First-principles data

HSE gives N on O's site with added H near the interface of amorphous SiO2 on amorphous InGaZnO4 (model 2) (6.4 Å into the amorphous InGaZnO4 from interface 1) (remark: one site in one model; includes a wider rearrangement of the stack; an unsure charge correction; its depth differs with its charge; not checked against measurements) a hydrogen binding energy with respect to interstitial H 5.0 Å into amorphous InGaZnO4 (positive = bound), Fermi level at the valence-band maximum of amorphous InGaZnO4 of 0.01 eV and an E_bind (> 0 if bound) relative to interstitial H 5.0 Å into amorphous InGaZnO4, EF at mid-gap (a-InGaZnO4) of 0.08 eV.